PBE+D3(BJ) run on Sn2TiS3Se3 (No. 146), 2D form, layer count 3 (remark: doubtful) finished: work function = 5.98 eV
r²SCAN run on CdMgS2 (P3m1), neutral Cd vacancy, 36-atom cell, from the pure elements (remark: doubtful: it includes the strain energy of another functional's geometry) finished: formation energy = 4.78 eV